Formula  Symmetry  System  Functional  Remark  E_vac − E_CBM [eV]  expt.
Ga₂AlN₃(010) surface  Imm2  19.1 Å film  PBE  -  3.85  -
ZrPtSe₄  -  nanosheet  PBEsol  -  4.91  -
ordered WSe₁.₅Te₀.₅  C2/m  nanosheet, 2 layers  PBE+D3(BJ)  -  3.98  -
InAlCTe(112̄0) surface  R3m  5.8 Å film  PBEsol  -  4.37  -
BAlN₂(112̄0) surface  P3m1  7.1 Å film  PBEsol  -  2.55  -
ordered Al₀.₅Ga₀.₅As(010) surface  Cm  17.9 Å film  r2SCAN  -  3.79  -
Sc3InN4  I4/mmm  (100) surface, 4.5 Å film  HSE03  -  2.27  -
Li2CdZnP2  R3m  (11-20) surface, 8.4 Å film  r2SCAN  -  2.94  -
1T-SnSe₂  -  nanosheet, 3 layers  PBE+D3(BJ)  -  5.24  SnSe2 (P-3m1): electron affinity 5.18 eV (n-type)
MgGeN2  P3m1  (11-20) surface, 9.6 Å film  PBEsol  -  4.01  -
AgInCl₄  C2/m  nanosheet, 1 layer  HSE06  -  4.11  -
MoSTe  P3m1  nanosheet, 2 layers  r2SCAN+rVV10  doubtful  5.97  -